Computed values

[r2SCAN+rVV10] Rb2NaLuI6 (Fm-3m, cubic): theoretical least direct gap = 3.78 eV, theoretical band gap with spin-orbit coupling = 3.53 eV
[DFT-HSE06] Sr2Cr2O7 (C2/m, monoclinic): theoretical least direct gap = 2.24 eV
[r2SCAN+U] BaCaCoF6 (P-31c): theoretical least direct gap = 4.08 eV
[DFT-HSE06] K4U3Si4O17 (C2/m, monoclinic): theoretical least direct gap = 2.60 eV
[DFT-HSE06] Ba2Ru3O8 (C2/m, monoclinic): theoretical least direct gap = 1.95 eV
[DFT-HSE06] CsHg2F5 (Immm): theoretical least direct gap = 3.74 eV, theoretical band gap with spin-orbit coupling = 3.11 eV, theoretical least direct gap with spin-orbit coupling = 3.57 eV
[DFT-HSE06] Sr2H2Po (I4/mmm, tetragonal): theoretical least direct gap = 2.29 eV, theoretical band gap with spin-orbit coupling = 1.43 eV, theoretical least direct gap with spin-orbit coupling = 1.57 eV
[DFT-HSE06] β-La2WO6 (P212121, orthorhombic): theoretical least direct gap = 4.81 eV, theoretical band gap with spin-orbit coupling = 4.67 eV, theoretical least direct gap with spin-orbit coupling = 4.73 eV
[DFT-HSE06] (I2)(AsF6) (C2/m): theoretical least direct gap = 1.25 eV, theoretical band gap with spin-orbit coupling = 1.20 eV, theoretical least direct gap with spin-orbit coupling = 1.26 eV
[r2SCAN+rVV10] BiHgI (C2/m, monoclinic): theoretical least direct gap = 0.66 eV, theoretical band gap with spin-orbit coupling = 0.00 eV
[DFT-r2SCAN] Sr2InAlO5 (Cmc21, orthorhombic): theoretical least direct gap = 3.46 eV
[DFT-HSE06] Na2BaOS (Cmcm, orthorhombic): theoretical least direct gap = 3.66 eV, theoretical band gap with spin-orbit coupling = 3.65 eV